| Compound | Space group | System | Method | Remark | Result |
|---|---|---|---|---|---|
| Zr5C4N | C2/m | neutral Zr vacancy (site 1 of 3), 30-atom cell, from the pure elements | r2SCAN+SOC | - | defect formation enthalpy ΔH_f 9.50 eV |
| CoITe | P21/m, #11 | free-standing 2D crystal, 1L | rev-vdW-DF2 | - | ionization potential 5.10 eV |
| N5Sc6 | C2/m, #12 | neutral N vacancy defect (VN) (site 2 of 3), 33-atom supercell, Sc-rich conditions | DFT-r2SCAN | - | defect formation enthalpy ΔH_f 0.36 eV |
| Ga2In2S5Te | Cm, #8 | - | HSE06+D3(BJ) | - | optical absorption threshold at 10 per micron 2.996 eV; reflectance at 589 nm 23.05 %; refractive index n (λ = 589 nm) 2.847; extinction coefficient κ (λ = 589 nm) 0.015; refractive index n (λ = 193 nm) 2.563; extinction coefficient κ (λ = 193 nm) 1.977 |
| Au2InSb(100) slab | Pmmn, #59 | 8.8 Å slab | DFT (LDA) | doubtful: it includes the strain energy of another functional's geometry | surface energy per unit area 0.98 J/m2 |
| Pt3Si8Ti4Zr | Pm, #6 | Co atom occupying a Pt lattice site (CoPt) (site 2 of 3), 1/6 substitution | DFT-r2SCAN | - | energy of substitution 0.71 eV |
| rubidium hexachlorozirconate | I4/m, #87 | - | DFT-PBEsol | doubtful | mean distance to the closest neighbouring atom 2.682 angstrom; c lattice constant 10.18 angstrom |
| AsIn2P(010) slab | Pmc21, #26 | 14.6 Å slab | DFT-PBEsol | - | surface energy per unit area 0.49 J/m2 |